Calculated properties

Calculations on the transition state of the gas-phase reaction MoH2Cp2 + B(OH)(OSiH3)2 → MoH(OB(OSiH3)2)Cp2 + H2 (singlet path; second reactant: a molecular model of boron's hydroxyl; surface modeled: silica) with ωB97X-D3(BJ) yield a breaking Mo–H bond length of 2.32 Å, a MBO(Mo–H) for the breaking bond of 0.23, a breaking H–O bond length of 1.79 Å, a MBO(H–O) for the breaking bond of 0.00, a bond-forming Mo···O distance of 2.74 Å and a Mayer bond index for the forming Mo-O bond of 0.16.

With PBEsol at r2SCAN's lattice, we obtain for the Si-P pair (SiIn–PIn) in indium phosphide (charge +1, Cs symmetry, local vibrational mode: the highest of 10 found about its light atoms, mainly a stretch of P-Si) (remark: the defect has a further local mode, which wasn't calculated; further local modes may be missing) a harmonic wavenumber for a supercell of 64 lattice sites with single-k-point sampling of 444 cm⁻¹.

With LAK on r2SCAN geometries, we obtain for an In atom (bonded to 6 O; to 5 O without the defect; 3.33 Å from the defect) at interstitial H (charge -1; as H on metal; nearest metals Zn at 1.7 Å, Zn at 1.7 Å, Zn at 1.8 Å, In at 2.9 Å and Zn at 3.3 Å) in amorphous In-Ga-Zn-O (In:Ga:Zn = 5:1:6) (remark: such values missed their lab check, which had only other elements; a learned potential made the glass; usually not the lowest form at this charge; includes a lasting rearrangement of the glass) a C_Q(¹¹⁵In) of -351 MHz.

With r²SCAN, we obtain for P diffusion along the Σ5 (310)[001] symmetric tilt grain boundary in fcc Cu (remark: this method missed its lab check; may depend on the cell's width) an energy barrier for P interstitial or interstitialcy migration along [1-30] of 1.35 eV.

With HSE06 on r2SCAN geometries, we obtain for an O atom (bonded to 3 In and 1 Zn at 2.10 to 2.33 Å) in amorphous In-Ga-Zn-O (In:Ga:Zn = 5:1:3) (quenched structure 4, no defects) (remark: such values missed their lab check; a learned potential made the glass) a nuclear quadrupole coupling constant C_Q of ¹⁷O of -2.23 MHz.

Calculations on Al-terminated θ-CuAl2(100) roughened by 0.5 monolayer of its own atoms on random lattice sites (averaged over 2 configurations, as-cleaved spacing of 1.09 Å between the top layer and the next (Al) layer, 115 Å² surface cell) with PBEsol + Boltzmann transport (remark: the same calculation in r2SCAN missed its lab check on pure metals; the bare face reconstructs in this cell) yield a diffuse scattering fraction 1 - p (0 for specular scattering) of 0.785, a dρ/d(1/t) per surface in the thick-film limit, averaged over transport directions of 11.10 μΩ cm nm, a (ρ_film − ρ_0)·t/2 for a thick film with two identical surfaces, j ∥ [001] of 9.92 μΩ cm nm and a (ρ_film − ρ_0)·t/2 for a thick film with two identical surfaces, j ∥ [010] of 12.29 μΩ cm nm.

With rev-vdW-DF2, we obtain for the band of the C-H stretch of CH2 bonded to C and N (the 2nd highest in wavenumber of 3 such; 3 modes per cell) at the reacting site after the step Hf(NEtMe)4 → Hf(NEtMe)3* + NEtMe* on bare (0001)-oriented β-Si3N4 surface (1.5 nm² surface cell) (remark: such values missed their lab check in r2SCAN+rVV10; the product may have lower forms) a harmonic band position averaged over modes with intensities as weights of 2929 cm⁻¹.

Calculations on electron ionization of gaseous GeH2(C2H4) with neutral loss of GeH2 to leave C2H4⁺ and 2 free electrons with B2GP-PLYP-D3(BJ)//ωB97X-D3(BJ) (remark: not checked against measurements) yield a 0 K thermochemical limit for the reaction of 11.05 eV.

With B2GP-PLYP-D3(BJ)//ωB97X-D3(BJ), we obtain for gaseous Ta(CF3)F4 (name: tetrafluoro(trifluoromethyl)tantalum) (remark: not checked against measurements) a vertical IP of 12.06 eV, an adiabatic ionization energy (AIE) of 9.74 eV, a vertical first electron affinity of 0.69 eV, an electron affinity (adiabatic) of 1.78 eV and a first VDE of the corresponding monoanion of 3.06 eV.

With scalar-relativistic CCSD(T), we obtain for the In + Au system (two neutral atoms in free space) (state: lowest found, energy reference: free atoms) (remark: not checked against measurements) an E_int at R = 0.9 Å of 501.1 eV, an E_int at R = 1 Å of 319.6 eV, an E_int at R = 1.1 Å of 206.7 eV, an E_int at R = 1.2 Å of 135.1 eV, an E_int at R = 1.3 Å of 88.62 eV and an E_int at R = 1.4 Å of 57.18 eV.

Calculations on SrNiIn4 in Cmcm (at the r2SCAN equilibrium geometry, lattice constants ordered a < c < b) with HSE06 + Boltzmann transport with a constant mean free path (remark: not checked against measurements) yield an orbital contribution to the transverse MR ratio (3-axis avg., B·λ = 100 T·nm) of 3.7 %, an orbital contribution to the transverse MR ratio (3-axis avg., B·λ = 1000 T·nm) of 72 %, an orbital Δρ/ρ (B ∥ I, three-axis average, Bℓ = 100 T nm) of 1.5 % and an orbital Δρ/ρ (B ∥ I, three-axis average, Bℓ = 1000 T nm) of 21 %.

Calculations on a Co interstitial defect (Co(i)) in corundum (alumina) (most stable configuration on the diffusion path) with PBEsol (remark: the supercell may bias an open shell's anisotropy; not checked against measurements) yield a lowest diagonal component of the elastic dipole tensor in its principal axes, for charge state +1 and a Fermi level at the valence band edge (positive if it swells the crystal) of 10.2 eV, a median eigenvalue of P_ij for q = +1 and E_F = E_v (positive = lattice expansion) of 10.2 eV and a maximum eigenvalue of the elastic dipole tensor P_ij for q = +1 and E_F = E_VBM (positive = expansive) of 24.0 eV.

With r²SCAN, we obtain for the 11 O atoms (those within 4 Å of the defect) at an O vacancy (charge 0; the missing O was bonded to 1 In, 1 Ga and 1 Zn; nearest metals Zn at 2.2 Å, In at 2.2 Å, Ga at 2.6 Å, Zn at 3.2 Å and Zn at 3.3 Å) in amorphous InGaZnO4 of low density (5.53 g/cm³) (remark: not checked against measurements; a learned potential made the glass; it may ionize in a larger cell) an average initial-state O 1s core-level binding energy shift relative to the same atoms in the defect-free structure of 0.06 eV.

Calculations on the aqueous cleavage of the Si-C bond of Si(OH)3-CH2SiH3 (a cluster model of SiC or SiCO) by F⁻ (4 further explicit waters, etchant at 1 mol/L, associative path) with ωB97M-V/SMD//B3LYP-D4 (remark: this method missed its lab check; the change with temperature is unreliable) yield a ΔG‡(80 °C, largest rise from reactants or any earlier minimum) of 147.7 kJ mol⁻¹ and a base-10 logarithm of the per-bond Eyring rate in s⁻¹ at 80 °C and an etchant concentration of 1 mol L⁻¹ of -9.0.

With r2SCAN+rVV10, we obtain for a freestanding (101)-oriented HfO2 thin film 8 cation layers thick, cut from the ferroelectric orthorhombic Pca2_1 phase (polar c direction, ε_∥ = -3% (biaxial), both faces bare, their signs taken from the polarization as cut) (remark: not checked against measurements; the film left that phase as it relaxed, and what it became depends on the search) an excess stress per surface in the direction of the 4.86 Å cell edge (positive values tensile) of 0.75 N/m, an excess stress per surface transverse to the 4.86 Å cell edge (positive values tensile) of 19.80 N/m and a magnitude of the excess shear force per unit length per face along the 4.86 Å cell edge of 0.02 N/m.

Calculations on an O atom (neighbours Zn at 1.97 Å (which has 4 O), In at 2.06 Å (5 O), In at 2.12 Å (5 O)) in amorphous In-Ga-Zn-O (In:Ga:Zn = 2:1:1) (no defects, quench #1, broadening = 1 eV, energy calibrated to expt. ZnO peak) with r2SCAN with a full core hole (remark: such values missed their lab check; a learned potential made the glass) yield a X-ray absorption onset E_onset at the O K edge (0.25 Mb criterion) of 531.24 eV, a normalized first moment of the O K-edge XAS spectrum over 528–548 eV of 538.05 eV, an energy position of peak 1 of 4 in the O K-edge X-ray absorption near-edge structure of 532.9 eV, an O K-edge XAS peak position (peak 2 of 4) of 537.0 eV, an energy of the 3rd of 4 peaks in the O K-edge XAS spectrum of 539.7 eV and a photon energy of the 4th of 4 absorption maxima at the oxygen K edge of 543.7 eV.

With rev-vdW-DF2//r2SCAN+rVV10, we obtain for the reaction BH2* → BH* + H* (decomposition of an adsorbed fragment; the group's H moves to a surface Si atom that is three or more bonds from its site, and its B atom bonds to a surface Si atom that is two bonds from its site) at the two atoms of one dimer (Si-BH2 and Si-H) on otherwise clean Si(001)-2×1, strained by −3.0% in its plane (2.22 nm² cell) (remark: not checked against measurements; a state with two lone dangling bonds may have a lower, spin-polarized form; the surface rearranged as it relaxed) a reaction energy, E(products) − E(reactants) of -0.14 eV.

With transition-state theory on rev-vdW-DF2//r2SCAN+rVV10 (no better than guessing on published processes), we obtain for the initial uptake of MoCl5 after the inhibitor pinacolborane (100 Pa; a full layer wherever it stays) on bare Mo(110) versus amorphous Si3N4 with 4.3 NH2 and 4.3 NH per nm² (precursor at 10 Pa) (remark: this method missed its lab check on sticking probabilities; first steps on ideal surfaces, not a film's selectivity; one patch of a glass that a learned potential made; the limits are for a further step that takes 1 s or no time; the slab has a lower form; this approach missed its lab check on selectivity; uptake on Mo(110) is rough; uptake on Si3N4 is rough) a lower bound on the base-10 logarithm of the uptake rate on Mo(110) relative to Si3N4 at 250 °C of 1.8, a lower bound on the base-10 logarithm of the uptake rate on Mo(110) relative to Si3N4 at 550 °C of -1.5, an upper bound of log_10(r_Mo(110)/r_Si3N4), r = uptake rate, at 250 °C of 7.4 and an upper bound of log_10(r_Mo(110)/r_Si3N4), r = uptake rate, at 550 °C of 1.2.

Calculations on WSi2(112) (tetragonal, Si termination) with Cu on one top-plane Si site with rev-vdW-DF2 (remark: this method missed its lab check on pure metals) yield a substitutional energy of Cu at the Si site (μ_Cu and μ_Si from the pure solids) of 0.57 eV and an energy of segregation from the corresponding site 4.4 Å deep to this site (negative if favorable) of -0.96 eV.

With harmonic transition-state theory on rev-vdW-DF2, we obtain for the surface reaction CH3C(C)C(CH2)(CH3)O(ads) + O(ads) → CH3C(C)C(CH)(CH3)O(ads) + OH(ads) on Ru(0001) (remark: this method missed its lab check on barriers) a log10(k_f/s⁻¹) at 200 °C, per site at unit coverages of -2.7, a log10(k_f/s⁻¹) at 300 °C, per site at unit coverages of 0.0, a log10(k_f/s⁻¹) at 400 °C, per site at unit coverages of 2.0 and a base-10 logarithm of the per-site reverse rate constant in s⁻¹ at 300 °C and unit coverages of 4.7.

Calculations on the aqueous cleavage of the B-O bond of B(OH)2-OSi(OH)3 (a cluster model of borosilicate glass) by HF with HCl (3 additional explicit water molecules, 1 M preassociated etchant, alternative associative pathway, not the lowest path found) with r2SCAN-D4/SMD//B3LYP-D4 (remark: this method missed its lab check) yield a ΔG‡(25 °C, largest rise from reactants or any earlier minimum) of 40.8 kJ mol⁻¹.

Calculations on H loss from cyclo[CH2CH2CH2CH2CH2]* to the surface, giving cyclo[CH2CH2CH2CH2CH]* + H*, on N/Ti-terminated TiN(100) with harmonic transition-state theory on RPBE//rev-vdW-DF2 (remark: the reactant is unbound in this method, so this means little) yield a log10 of the forward rate constant in s⁻¹ at 200 °C of -5.4, a log10 of the forward rate constant in s⁻¹ at 300 °C of -2.5 and a log10 of the forward rate constant in s⁻¹ at 400 °C of -0.4.

With dielectric-dependent r2SCAN hybrid on r2SCAN geometries, we obtain for the 30° Shockley partial dislocation in gallium antimonide in F-43m (Burgers vector 1/6⟨112⟩, line along ⟨110⟩, glide plane (111), core structure: glide set, with its core atoms paired along the line, dipole array with cores 21 Å apart) (remark: the same calculation in HSE06 missed its lab check) an energy of the highest occupied state above the bulk valence band maximum, taken over both cores, for a bulk band gap of 0.7 eV of 0.10 eV and a lowest unoccupied level relative to the bulk VBM (over both cores, bulk band gap 0.7 eV) of 0.61 eV.

Calculations on layered hexagonal phase of AlN containing calcium at 8.33% and hafnium at 8.33% of the cation sites, constrained to stay flat (no applied stress, one SQS realization with cell contents Al40Ca4Hf4N48) with r2SCAN+rVV10 yield a crystal volume per cation-sublattice site of 21.21 Å³ and a c/a of 1.269.